PBEsol on HSE06 geometries run on m-ZrO2, Mg–vacancy complex (MgZr–VO), charge +1, spin 1/2, on the O site with 3 Zr at a mean 2.09 Å, about C1 symmetry, nucleus: Zr with 7 O at 2.05 to 2.31 Å, 2.31 Å from the atom with the most spin (remark: this charge is never the stable one) finished: quadrupole coupling eQVzz/h of ⁹¹Zr = -29.7 MHz, net spin on the atom (in its Voronoi cell) = -0.009 electrons
r²SCAN on HSE06 geometries run on ordered Hf0.5Zr0.5O2 in Pc, W–vacancy complex (WHf–VZr), polar orthorhombic phase, Hf and Zr in alternate (001) planes, charge -3, spin 1/2, about C1 symmetry, nucleus: Zr with 7 O at 2.04 to 2.25 Å, 3.47 Å from the atom with the most spin (remark: not checked against measurements) finished: quadrupole coupling eQVzz/h of ⁹¹Zr = 17.1 MHz
r²SCAN on HSE06 geometries run on α-quartz SiO2, Zr–O complex (Zr_Si–O_i), charge +1, spin 1/2, about C1 symmetry, nucleus: Zr with 6 O at 1.89 to 2.52 Å, part of the defect, 2.32 Å from the atom with the most spin finished: quadrupole coupling eQVzz/h of ⁹¹Zr = -64.7 MHz, net spin on the atom (in its Voronoi cell) = -0.005 electrons